| Compound | Space group | Method | Remark | Result |
|---|---|---|---|---|
| PtBr4 | P2/c | HSE06 | - | theoretical energy band gap 1.81 eV |
| RbNdZnTe3 | #63 | PBE | 4f moments left out | net magnetization 0.00 μ_B/atom |